Relaxed structures from a DFT study of the reaction Si2H6* → 2 SiH3* on Si-terminated NbSi2(10-12) precovered with 6.5 Br per nm²

They can include metastable forms and reference structures, such as a clean host or a free molecule. Learned potentials proposed many of the starting structures, and made any amorphous part.

A slab (Br10Nb27Si60), relaxed in rev-vdW-DF2 with the first 45 atoms held:
97
Lattice="14.3393 0 0 -4.658 10.7008 0 0 0 25" pbc="T T F"
Si 10.837 1.617 6
Si 6.56 2.243 6.037
Si -0.275 5.184 6
Si 9.787 5.81 6.037
Si 2.952 8.751 6
Si -1.325 9.377 6.037
Si 13.782 0.504 6.487
Si 2.67 4.071 6.487
Si 5.897 7.638 6.487
Nb 8.364 0.541 6.881
Si 4.105 1.081 6.863
Nb 11.592 4.108 6.881
Si 7.332 4.648 6.863
Nb 0.479 7.674 6.881
Si 10.559 8.215 6.863
Nb 0.284 2.986 7.313
Nb 3.511 6.553 7.313
Nb 6.738 10.12 7.313
Nb 1.702 0.082 7.744
Nb 4.929 3.648 7.744
Nb 8.156 7.215 7.744
Si 9.119 3.031 7.763
Si -1.993 6.598 7.763
Si 1.234 10.165 7.763
Si 12.238 1.901 8.138
Si 1.126 5.468 8.138
Si 4.353 9.035 8.138
Si 6.803 2.023 8.588
Si 2.526 2.649 8.626
Si 10.03 5.59 8.588
Si 5.753 6.216 8.626
Si -1.082 9.157 8.588
Si 8.981 9.783 8.626
Si 9.748 0.911 9.076
Si -1.364 4.478 9.076
Si 1.863 8.045 9.076
Nb 4.331 0.947 9.47
Si 0.071 1.487 9.451
Nb 7.558 4.514 9.47
Si 3.298 5.054 9.451
Nb 10.785 8.081 9.47
Si 6.525 8.621 9.451
Nb 10.589 3.393 9.901
Nb -0.523 6.96 9.901
Nb 2.704 10.526 9.901
Nb 11.99 0.491 10.299
Si 5.06 3.396 10.315
Nb 0.891 4.052 10.348
Si 8.345 7.028 10.341
Nb 4.117 7.63 10.285
Si -2.796 10.577 10.329
Si 8.165 2.322 10.703
Si 11.404 5.854 10.706
Si 0.339 9.425 10.722
Si 1.746 6.642 11.132
Si 9.185 9.554 11.132
Si 2.681 2.402 11.241
Si 12.844 3.087 11.237
Si 5.939 5.993 11.184
Si 4.984 10.216 11.18
Si 5.711 1.315 11.722
Si 8.908 4.907 11.693
Si -2.118 8.458 11.688
Si 10.329 1.808 12.032
Nb 3.576 4.962 11.972
Nb 6.753 8.536 12.047
Nb 0.262 1.306 12.057
Si -0.765 5.387 12.066
Si 2.595 9 12.164
Nb 6.54 3.782 12.392
Nb 3.337 0.182 12.474
Nb 9.79 7.348 12.542
Nb 7.95 0.801 12.844
Nb 0.173 7.882 12.85
Nb 11.094 4.447 12.898
Si 4.415 7.436 12.863
Si 1.284 4.576 12.971
Si 4.17 2.681 13.146
Si 7.352 6.299 13.121
Si 12.308 1.731 13.199
Si -3.652 9.767 13.215
Si 8.866 3.119 13.425
Si -2.162 6.732 13.459
Si 0.96 10.248 13.507
Si 8.289 9.997 13.672
Si 4.992 9.733 13.763
Si 2.323 6.645 13.851
Br 0.892 2.729 14.385
Br 6.307 5.106 14.9
Br 9.709 5.936 14.954
Br -2.255 10.426 15.079
Br 11.912 3.083 15.175
Br 6.681 0.577 15.316
Br -0.893 7.269 15.34
Br 2.63 6.082 16.043
Br 5.038 9.087 15.964
Br 8.455 10.154 15.96
